| crystal | symmetry | case | theory | remark | result |
|---|---|---|---|---|---|
| CH3CH2CHC adsorbate on the Co/Si-terminated CoSi2(110) facet | - | - | rev-vdW-DF2 | this method missed its lab check | formation energy relative to CH4(g) and H2(g) 3.39 eV |
| amorphous HfO2 with 6.7×10¹⁴ OH/cm² | - | reaction [C5H7O2]* + HfCp2Cl2 → Cl* + [C5H7O2]Hf(C5H5)2Cl* (HfCp2Cl2 = dichlorobis(cyclopentadienyl)hafnium) at a full inhibitor layer of acetylacetone (enol) (bound by Hacac + OH* → C5H7O2* + H2O; 3.3 per nm²), less one molecule per cell,, cell footprint 1.19 nm², gas pressure set to 10 Pa | transition-state theory on optB88-vdW//r2SCAN+rVV10 | not checked against measurements; one patch of a glass that a learned potential made; the product can fall back, so it assumes a further step that takes 1 s; with estimated vibrations | log10 of net reaction events per site per second at 150 °C, disregarding competing reactions -11.2; log10 of net reaction events per site per second at 250 °C, disregarding competing reactions -11.7; log10 of net reaction events per site per second at 350 °C, disregarding competing reactions -12.0 |
| WF6 adsorbed on the α-quartz SiO2 (0001) surface (9.7 geminal silanols nm⁻²) | - | associative (non-dissociative) adsorption at 0.70 nm⁻² | CCSD(T)-corrected RPA+rSE//r2SCAN+rVV10 | not checked against measurements | adsorption energy E_ads (negative = exothermic) -0.26 eV |
| clean NiSi(010) surface (indexed in Pnma with b as the shortest axis) | - | - | PBEsol on r2SCAN+rVV10 geometries | the thin slab distorts; the surface is metastable, as it has a lower form | workfunction 4.73 eV |
| hydrogen-terminated silicon (100)-(2×1) with singly capped dimer atoms and 3.4 × 10¹⁴ cm⁻² of chlorine in place of hydrogen | - | recoil ejection of Cl from the surface, outermost Cl coordinated to 1 Si of the surface, one run after a 5.028 eV kick straight out along the normal, lateral cell area 1.18 nm², 0 K | r2SCAN molecular dynamics | - | highest force resisting the escape of Cl from the surface 2.64 eV/Å; upward displacement of the Cl atom at maximum force 0.60 Å; exit angle relative to the surface normal as the chlorine breaks free 19 °; E_∥ of Cl as it clears the surface 0.05 eV; kinetic energy of the substrate when Cl clears the surface 0.35 eV; maximum displacement magnitude among slab atoms when the Cl recoil has just cleared the surface 0.26 Å |
| amorphous In-Ga-Zn-O (In:Ga:Zn = 1:1:4) | - | In atom (bonded to 6 O; 3.52 Å from the defect) at an O vacancy holding one H (charge +1; as H on metal; the missing O was bonded to 1 In, 1 Ga and 1 Zn; nearest metals In at 1.8 Å, Zn at 2.5 Å, Ga at 2.6 Å, In at 3.2 Å and Zn at 3.4 Å) | LAK on r2SCAN geometries | such values missed their lab check, which had only other elements; a learned potential made the glass | ¹¹⁵In NMR quadrupolar coupling parameter C_Q -206 MHz |
| adsorbed cyclo-CH2CH2CH2CH2CH2CH2CH2CH2 on the (111) surface of rhodium | - | - | detailed balance with unit sticking on optB88-vdW//rev-vdW-DF2 | the same calculation in rev-vdW-DF2 missed its lab check on binding energies | log10 of the desorption rate constant in s⁻¹ at 200 °C 6.0; log10 of the desorption rate constant in s⁻¹ at 300 °C 7.8; log10 of the desorption rate constant in s⁻¹ at 400 °C 9.1 |
| gallium antimonide | F-43m | undissociated screw dislocation, 1/2⟨110⟩ dislocation, line along ⟨110⟩, most stable core structure found, dipole array with a core–core distance of 21 Å | HSE06 on r2SCAN geometries | not checked against measurements; a split core, whose energy depends on the cell; the lowest core is split in two, so its energy depends on the cell | total dislocation energy per unit length, core plus elastic 0.600 eV/Å |
| perovskite CaTiO3 with 1 Ca replaced by Y and 1 Ti by Al in a supercell of 8 formula units | - | single SQS, zero stress, space group P1, pseudocubic axes with a ≤ b ≤ c | DFT-LDA | not checked against measurements | unit-cell edge length a 3.744 Å; b 3.757 Å; unit-cell dimension c 3.766 Å; unit-cell volume per formula unit (V/Z) 52.95 Å^3; mean interoctahedral B–X–B bond angle 152.7 °; max. cell-angle deviation from 90° 1.3 ° |
| an isolated pair of neutral Ir and Au atoms | - | lowest electronic state found, classical scattering by the repulsive part of the potential, by centre-of-mass energy | scalar-relativistic MP2 | not checked against measurements; less sure, as one determinant describes the pair poorly | momentum-transport cross section for collisions at 100 eV 5.62 Å²; momentum-transport cross section for collisions at 300 eV 3.79 Å² |
| amorphous InGaZnO4 (a-InGaZnO4) | - | In atom (bonded to 6 O; to 5 O without the defect; 3.95 Å from the defect) at an O vacancy holding two H (charge 0; as two H on metals; the missing O was bonded to 1 Ga and 2 Zn; nearest metals Zn at 1.5 Å, Zn at 2.7 Å, Zn at 2.8 Å, Zn at 3.5 Å and Ga at 3.5 Å) | r²SCAN | not checked against measurements; a learned potential made the glass; the structure isn't a minimum in HSE06; includes a lasting rearrangement of the glass; with the core hole its sign may differ | initial-state In 1s core-level shift (CLS) from the mean In binding energy in the defect-free film -0.04 eV; initial-state In 1s core-level binding energy shift relative to the same atom in the defect-free structure 0.02 eV |
| iridium thermal ALD on the Ir(111) surface by alternating Ir(acac)(CO)2 and HCHO pulses | - | doses: 10 Pa for 2 s then 100 Pa for 10 s, with 5 s purges, acac: acetylacetonate | a mean-field microkinetic model on r2SCAN+rVV10//rev-vdW-DF2 (worse than guessing on published processes) | this model missed its lab check; the model has no sink for the precursor's carbon, so any that stays limits growth; no growth of Ir, with solid C favoured; that may be false, as this functional puts deposition too far uphill | net Ir growth per cycle at 100 °C 0.00 atoms/nm²; net Ir growth per cycle at 200 °C 0.050 atoms/nm² |
| the gas-phase dissociative electron attachment e⁻ + SnMeF3 → SnF3 + CH3⁻ | - | - | CCSD(T)//ωB97X-D3(BJ) | not checked against measurements | thermochemical threshold at 0 K 3.08 eV |
| adsorbed WF4 on Si-terminated tetragonal WSi2(112) | - | - | detailed balance with unit sticking on rev-vdW-DF2 | this method missed its lab check on binding energies; some starts fell apart, so it may be short-lived | log10 of the desorption rate constant in s⁻¹ at 200 °C -9.3; log10 of the desorption rate constant in s⁻¹ at 300 °C -4.8; log10 of the desorption rate constant in s⁻¹ at 400 °C -1.6 |
| bare TiN(100) | - | C atom (bonded to O and 2 C) of intact adsorbed acetylacetone (enol), coverage 0.86 per nm² | r2SCAN+rVV10 | - | C-O bond distance 1.35 Å; smallest bond length d(C–C) 1.37 Å; upper end of the C–C bond-length range 1.50 Å; height along the surface normal, measured from the adsorbate-free slab's topmost heavy atom 2.4 Å |
| bare (0001) face of ruthenium | - | reaction [C5H7O2]* + Ru(dmbd)(CO)3 → [C5H7O2]Ru(dmbd)(CO)2* + CO (Ru(dmbd)(CO)3 = tricarbonyl(2,3-dimethylbutadiene)ruthenium) at a full inhibitor layer of acetylacetone (enol) (bound by Hacac → C5H7O2* + ½ H2; 2.5 per nm²), less one molecule per cell,, cell footprint 1.57 nm², gas pressure set to 10 Pa | transition-state theory on optB88-vdW//r2SCAN+rVV10 | not checked against measurements; from a constrained structure, not a true saddle; the products lie above the transition state; the top may be a constrained point on the way into the layer; with estimated vibrations | log10 of the rate constant from the adsorbed state in s⁻¹ at 250 °C 8.5 |
| gas-phase reaction GaMe2(NEt2) → GaMe2(NHEt) + C2H4 | - | - | ωB97M-V//PBE0-D3(BJ) | not checked against measurements | enthalpy of reaction at 298 K 73.4 kJ mol⁻¹; ΔG_r at 298 K and 1 bar 22 kJ mol⁻¹; ΔG_r at 500 K and 1 bar -14 kJ mol⁻¹; ΔG_r at 700 K and 1 bar -50 kJ mol⁻¹ |
| amorphous In-Ga-Zn-O (In:Ga:Zn = 3:1:2) | - | O atom (bonded to 3 In and 1 Zn; 2.65 Å from the defect) at an O vacancy (charge 0; the missing O was bonded to 2 In and 2 Zn; nearest metals Zn at 1.7 Å, In at 2.0 Å, Zn at 2.3 Å, In at 2.5 Å and In at 3.2 Å) | r²SCAN | not checked against measurements; a learned potential made the glass; it may ionize in a larger cell; with the core hole its sign may differ | initial-state O 1s core-level shift (CLS) from the mean O binding energy in the defect-free film 0.26 eV; initial-state O 1s core-level binding energy shift relative to the same atom in the defect-free structure 0.19 eV |
| clean germanium (001) surface with a 2×1 reconstruction | - | reaction PH3(g) → PH2* + H* (dissociative adsorption; PH2 goes to the Ge atom and H to the P atom) at the two atoms of one dimer (bare Ge and bare P), lateral cell area of 2.56 nm² | r2SCAN+rVV10 | not checked against measurements; the adsorbed state is at another site | binding energy before reaction (negative if bound) -1.09 eV |
| elementary step Al(CH3CH(CH2)CH3)3Cl* + ScCl2* → Al(CH3CH(CH2)CH3)2Cl* + Sc(CH3CH(CH2)CH3)Cl2* on the mixed Al/Sc termination of Al3Sc(111) | - | - | rev-vdW-DF2 | this method puts whole depositions too far uphill | Δ_rE for separately adsorbed species -0.89 eV |
| gaseous ZrCl2Br2 | - | name: dibromodichlorozirconium | PBE0-D3(BJ)//ωB97X-D3(BJ) | not checked against measurements | adiabatic ionization energy 10.31 eV; vertical electron affinity 1.23 eV; adiabatic electron affinity (EA_a) 1.69 eV; vertical electron detachment energy of the anion 2.20 eV |
| the reaction 3 MoBr4(g) + SiCl4(g) + 8 H2(g) → Mo3Si(s) + 12 HBr(g) + 4 HCl(g) | - | - | ωB97M(2) with measured sublimation enthalpies and rev-vdW-DF2's formation energy of the solid | the same calculation in ωB97M-V missed its lab check | enthalpy change of the reaction at 298 K 2.14 eV |
| MoO2Cl2* dissociation to MoOCl2* + O* on H/Mo(110) with 10.7 H atoms/nm² | - | lateral cell area: 1.12 nm² | harmonic transition-state theory on RPBE//rev-vdW-DF2 | the layer rearranges into a higher form than its reference, and a lower one may exist; it may split as it lands; may be too fast, as any rise to the separated fragments isn't counted | log10(k_f/s⁻¹) at 200 °C 12.9; log10(k_f/s⁻¹) at 300 °C 13.0; log10(k_f/s⁻¹) at 400 °C 13.0 |
| the first transition state in the aqueous cleavage of the Sc-N bond of Sc(OH)2(H2O)-NHSc(OH)2(H2O) (a cluster model of ScN) by H2O2 (keeping its O-O bond) | - | 3 further explicit waters, etchant at 1 mol/L, a path on which the metal first binds the new group; at this point: Sc-O forms | ωB97M-V/SMD//B3LYP-D4 | - | Wiberg bond order between the central Sc and the leaving N 0.45; partial charge on the central Sc from IAO population analysis 1.38 e; net atomic charge of the leaving N from IAO population analysis -1.01 e; Wiberg index of the developing Sc···O bond 0.06 |
| free pair of neutral carbon and palladium atoms | - | collision: head-on, energy: CM frame, electronic state: lowest found | scalar-relativistic PBE0 | not checked against measurements | apsis of the collision at 1000 eV 0.4085 Å; apsis of the collision at 3000 eV 0.2636 Å |
| pseudomorphic Mo on Pd(100) | - | 1 monolayer | r2SCAN+rVV10 | the slab's magnetism may be an artefact | E_vac − E_F 5.15 eV; nearest-neighbor distance from the first layer to substrate Pd 2.70 Å; Bader charge q per atom, first atomic layer 0.35 e; top-layer spin magnetic moment per atom (Hirshfeld, absolute value) 0.00 μ_B; d-band centre of the outermost atomic layer, referenced to the Fermi energy -0.20 eV |
| gaseous Ge(OAc)2⁻ | - | doublet, rearranged, anion of: bis(acetato)germanium | ωB97X-D3(BJ) | - | closest Ge-O distance 1.931 Å |
| gaseous TiCl4(AsH3) | - | name: (arsine)tetrachlorotitanium | ωB97M-V//ωB97X-D3(BJ) | not checked against measurements; far from the other functionals | adiabatic electron affinity (EA_a) 3.12 eV; vertical electron detachment energy of the anion 3.49 eV |
| monoclinic (P21/c) HfO2 with Sr on 3.12% of the cation sites and compensating vacancies on 1.56% of the O sites | - | clamped to the polar phase's (111) plane at 0% biaxial strain, in its own lowest orientation, one quasi-random Hf31SrO63 cell | r2SCAN+rVV10 | not checked against measurements; the monoclinic phase is strongly distorted | short lattice constant of the pseudocubic cell 5.060 Å; intermediate pseudocubic lattice parameter 5.161 Å; max(a_pc, b_pc, c_pc) 5.400 Å |
| amorphous Al2O3 with 7.2×10¹⁴ OH/cm² | - | MoO2Cl2 adsorbed on a full inhibitor layer of hexafluoroacetylacetone (enol) (bound by Hhfac + OH* → C5HO2F6* + H2O; 2.7 per nm²), less one molecule per cell,, cell footprint 1.11 nm², gas pressure set to 10 Pa | transition-state theory on rev-vdW-DF2//r2SCAN+rVV10 | not checked against measurements; one patch of a glass that a learned potential made; the slab has a lower form; with estimated vibrations | log₁₀ of the equilibrium fractional surface coverage of the undissociated molecule at 400 °C, reactions excluded -12.0 |
| rutile magnesium fluoride | - | substitutional Sn impurity at the Mg site | r2SCAN with HSE06 band edges | an unsure finite-size correction; a charge may not be stable; the host's gap may be too narrow | trap level E_t − E_v (+2/+1) 4.26 eV; trap depth E_c − E_t (+2/+1) 5.21 eV |
| Pd7P3 | R-3 | cell and coordinates from the r²SCAN meta-GGA | PBEsol + Boltzmann transport with a constant mean free path | not checked against measurements | transverse orbital magnetoresistance ratio averaged over three axes for field times mean free path of 100 T nm 3.1 %; transverse orbital magnetoresistance ratio averaged over three axes for field times mean free path of 1000 T nm 66 %; longitudinal Lorentz-force magnetoresistance Δρ/ρ_0 (three-axis mean, B × mean free path = 100 T nm) 2.0 %; longitudinal Lorentz-force magnetoresistance Δρ/ρ_0 (three-axis mean, B × mean free path = 1000 T nm) 33 % |